Calculated properties

Crystal & Symmetry & System & Theory & Remark & Result \\
\hline
Cu(CH3C(O)CHC(CH2)O)* → Cu* + CH3C(O)CHC(CH2)O* on Cu(111) & - & - & r2SCAN+rVV10//rev-vdW-DF2 & the same calculation in rev-vdW-DF2 missed its lab check & activation barrier from the adsorbed reactant 0.64 eV \\
amorphous In-Zn oxide (In:Zn = 1:3) & - & O atom (bonded to 4 Zn at 1.91 to 2.08 Å), defect-free, quenched sample 3 & HSE06 on r2SCAN geometries & such values missed their lab check; a learned potential made the glass & quadrupole coupling C_Q of ¹⁷O -1.87 MHz \\
3R-CS2Ta2 & No. 166 & after r2SCAN structural relaxation & r2SCAN+SOC + Boltzmann transport with a constant mean free path & not checked against measurements; without dispersion, so weakly bound layers or chains may lie too far apart & transverse orbital magnetoresistance Δρ/ρ (averaged over three axes, with field times mean free path at 100 T nm) 1.6 %; transverse orbital magnetoresistance Δρ/ρ (averaged over three axes, with field times mean free path at 1000 T nm) 55 %; longitudinal orbital magnetoresistance Δρ/ρ (averaged over three axes, with field times mean free path at 100 T nm) 0.92 %; longitudinal orbital magnetoresistance Δρ/ρ (averaged over three axes, with field times mean free path at 1000 T nm) 27 % \\
gaseous GaMe3(AsH3) & - & name: (arsine)trimethylgallium & B2GP-PLYP-D3(BJ)//ωB97X-D3(BJ) & not checked against measurements; the ion is at best metastable; a dipole-bound anion wouldn't show in this basis & adiabatic electron affinity -0.07 eV \\
amorphous InGaZnO_x (In/Ga/Zn molar ratio 1/3/6) & - & 42 Zn atoms, non-defective cell, melt-quench realization 3 & r²SCAN & such values missed their lab check; a learned potential made the glass & mean size of the quadrupole coupling C_Q of ⁶⁷Zn (over all) 24.6 MHz; mean size of the quadrupole coupling C_Q of ⁶⁷Zn (over the 36 bonded to 4 O) 22.3 MHz; mean size of the quadrupole coupling C_Q of ⁶⁷Zn (over the 4 bonded to 5 O) 28.2 MHz \\
Cu2O(100) slab with 5.6 bridge-bonded OH per nm² (native Cu oxide model) & - & reaction Ru(tmm)(CO)3 → Ru(tmm)(CO)2* + CO (Ru(tmm)(CO)3 = tricarbonyl(trimethylenemethane)ruthenium) at a full inhibitor layer of bis(dimethylamino)dimethylsilane (bound by SiMe2(NMe2)2 + H* → SiC4H12N* + C2H7N; 1.4 per nm²), less one molecule per cell,, slab cell with a surface area of 1.43 nm² & optB88-vdW//r2SCAN+rVV10 & not checked against measurements; an unconfirmed saddle & transition-state energy (relative to the separated reactants) 0.46 eV; activation barrier (from the adsorbed state) 1.27 eV; shift of the transition-state energy by the inhibitor (inhibited less uninhibited surface, each at its best site) -0.21 eV \\
elementary step CCHCCHCHCHCO* + * → CHCHCHCCHC* + CO* on Rh(111) & - & - & rev-vdW-DF2 & this method missed its lab check & activation barrier from the adsorbed reactant 0.75 eV \\
AlIr & No. 221 & free-standing (100) slab, 0.75 nm thick,, 5 atomic planes, both outermost planes Al, [011] transport at 300 K & RPBE on rescaled r2SCAN geometries & not checked against measurements & ballistic conductance per width (Fermi level shifted by -0.2 eV) 4.65 G₀/nm; ballistic conductance per width (Fermi level shifted by -0.1 eV) 4.46 G₀/nm; ballistic conductance per width (Fermi level shifted by +0.1 eV) 4.92 G₀/nm; ballistic conductance per width (Fermi level shifted by +0.2 eV) 6.54 G₀/nm \\
c-Si & - & substitutional Re (Re_{Si}), charge 0, spin 1/2, about D2d symmetry, nucleus: Si with 4 Si at 2.35 to 2.36 Å, 3.86 Å from the atom with the most spin, mean of 8 alike & DD-PBE0 on HSE06 geometries & a mean over unlike nuclei or directions; the isotropic part lacks core polarization & isotropic ²⁹Si hyperfine coupling a -17.5 MHz; axial ²⁹Si hyperfine coupling b (A∥ = a + 2b) -2.20 MHz \\
gas-phase reaction MoO2Br2 + B(OH)(OSiH3)2 → MoO(OB(OSiH3)2)(OH)Br2 & - & second reactant: a molecular model of boron's hydroxyl; surface modeled: silica & transition-state theory with Eckart tunneling on ωB97M-V//ωB97X-D3(BJ) & not checked against measurements; part of the path wasn't followed, so the barrier may be higher & log10 of the rate constant in cm³ molecule⁻¹ s⁻¹ (100 °C, high-pressure limit) -27.8; log10 of the rate constant in cm³ molecule⁻¹ s⁻¹ (200 °C, high-pressure limit) -25.4; log10 of the rate constant in cm³ molecule⁻¹ s⁻¹ (300 °C, high-pressure limit) -23.8; log10 of the rate constant in cm³ molecule⁻¹ s⁻¹ (400 °C, high-pressure limit) -22.7 \\
w-AlN & - & vacancy on the Al sublattice (V_{Al}), charge -1, spin 1, about Cs symmetry, nucleus: N with 3 Al at 1.79 to 1.82 Å, 3.37 Å from the atom with the most spin, mean of 2 alike & r2SCAN on HSE06 geometries & - & net spin on the atom (in its Voronoi cell) 0.145 electrons \\
the gas-phase reaction HfCpCl3 → HfCpCl2 + Cl & - & - & a collision-limit estimate on CCSD(T)//PBE0-D3(BJ) with Lindemann falloff & not checked against measurements & log10 of an upper bound on the rate constant in s⁻¹ (300 °C, in 100 Pa of N2) -26.3 \\
gaseous NFCl2 & - & name: dichlorofluoroamine & PBE0-D3(BJ)//ωB97X-D3(BJ) & - & vertical ionization energy 10.99 eV \\
bare Mo(110) substrate & - & ordered monolayer of the carboxylic acid C13H26O2 (R-COOH → RCOO* + ½ H2, R = dodecyl), surface density 3.58 molecules per nm², 1 in each cell & rev-vdW-DF2 & this kind of calculation missed its lab check; such changes were mostly too negative; a carboxylate has bent over, and binds through its carbon too & change in work function on coating -0.93 eV \\
GaN(10-10) (clean surface) & - & O atom (in C2H5O; bonded to C, and to Ga of the surface) of reacted EtOH (split into C2H5O (on Ga) and H (on N)), adsorbed at a surface density of 1.01 × 10¹⁴ per cm² & PBEsol ΔSCF on r2SCAN+rVV10 geometries & not checked against measurements; other products may be lower & core-level O 1s binding-energy shift (relative to O bonded to H and C in gaseous EtOH) -3.29 eV \\
cyclo-CH2CH2CH2CH2CH2 adsorbed on the N/Ti-terminated TiN(100) surface & - & - & detailed balance with unit sticking on optB88-vdW//rev-vdW-DF2 & the same calculation in rev-vdW-DF2 missed its lab check on binding energies & log10 of the desorption rate constant in s⁻¹ (200 °C) 10.1; log10 of the desorption rate constant in s⁻¹ (300 °C) 11.1; log10 of the desorption rate constant in s⁻¹ (400 °C) 11.7 \\
amorphous InGaZnO_x (In/Ga/Zn molar ratio 1/2/1) & - & In atom (bonded to 5 O and 1 H; to 5 O without the defect; 2.01 Å from the defect) at an O vacancy holding two H (charge +2; as one H on metal and a hydroxyl; the missing O was bonded to 1 In, 2 Ga and 1 Zn; nearest metals Ga at 1.7 Å, Ga at 2.2 Å, In at 2.4 Å, Zn at 2.5 Å and Zn at 3.6 Å) & LAK on r2SCAN geometries & such values missed their lab check, which had only other elements; a learned potential made the glass & quadrupole coupling C_Q of ¹¹⁵In -270 MHz \\
gaseous W(CO)3 & - & name: tricarbonyltungsten & r2SCAN-D4//ωB97X-D3(BJ) & not checked against measurements & vertical ionization energy 8.20 eV; adiabatic ionization energy 8.20 eV; vertical electron affinity 1.83 eV; adiabatic electron affinity 1.90 eV; anion vertical detachment energy 1.94 eV \\
2H-WS2 & P63/mmc & La on W's site & HSE06 & a charge may not be stable; not checked against measurements & lowest stable charge -3 e \\
a free-standing (100) film of 8 cation layers cut from tetragonal (P42/nmc) ZrO2 & - & indexed on a 3.6 × 3.6 × 5.2 Å cell, with 3 HCl taken up on each face per 37 Å² cell & r2SCAN+rVV10 & not checked against measurements & mean bond length in cation layer 1 (counted from the surface, mean of both faces) 2.211 Å; mean bond length in cation layer 2 (counted from the surface, mean of both faces) 2.184 Å; mean bond length in cation layer 3 (counted from the surface, mean of both faces) 2.165 Å; mean bond length in cation layer 4 (counted from the surface, mean of both faces) 2.160 Å \\
aqueous conversion of [Mn(NH3)(OH)(H2O)4]⁺ (octahedral, sextet) to [Mn(NH3)(OH)(H2O)3]⁺ (trigonal bipyramidal, sextet) & - & stoichiometry completed with H₂O(l) & ωB97M-V/SMD//B3LYP-D4 with no outer waters & not checked against measurements & standard Gibbs energy change at 25 °C 2.5 kJ/mol \\
alpha-cristobalite SiO2(101) with a surface Cl concentration of 4.9 atoms nm⁻² & - & reaction BuSH → SBu* + H* (by S-H scission, opening one of the surface's Si-O bonds; BuSH = butanethiol), slab cell with a surface area of 1.63 nm² & rev-vdW-DF2//r2SCAN+rVV10 & r2SCAN+rVV10 missed its lab check on barriers; a lower path may exist & activation barrier (from the adsorbed state) 1.94 eV; transition-state energy (relative to the separated reactants) 1.58 eV \\
diamond (C) & - & B interstitial defect (B_{i}) & DD-RSH-CAM & - & distance from the B atom to its nearest neighbour, C (charge +1) 1.32 Å \\
amorphous Si3N4, surface groups: 4.3 NH2/nm² + 4.3 NH/nm² & - & reaction [CH3O3S]* + Ru(tmm)(CO)3 → [CH3O3S]Ru(tmm)(CO)2* + CO (Ru(tmm)(CO)3 = tricarbonyl(trimethylenemethane)ruthenium) at a full inhibitor layer of methanesulfonic acid (bound by MeSO3H + NH2* → CH3SO3* + NH3; 3.4 per nm²), 10 Pa gas pressure, 1.16 nm² cell & transition-state theory on optB88-vdW//r2SCAN+rVV10 & not checked against measurements; an unconfirmed saddle; its edge-sharing tetrahedra may be unusually reactive; one patch of a glass that a learned potential made; the slab has a lower form; with estimated vibrations & log10 of the net rate per site in s⁻¹, ignoring competing reactions (150 °C) -13.8; log10 of the net rate per site in s⁻¹, ignoring competing reactions (250 °C) -11.2; log10 of the net rate per site in s⁻¹, ignoring competing reactions (350 °C) -9.4 \\